First-principles data

[GGA-PBEsol] Zn4Se3Te in P3m1, Cl substituting for Se (site 1 of 3), 16.7% Cl (remark: doubtful): total magnetic moment per cell = 0.098 μB, maximum atom-resolved spin moment = 0.030 μB
[GGA-PBE] Bi2Te2S, 2D form: lattice constant a = 4.283 angstrom, nearest-neighbor distance averaged over all atoms = 3.041 angstrom, thickness between the outermost atoms = 7.093 angstrom, average nearest-neighbor distance around S (CN = 6) = 3.034 angstrom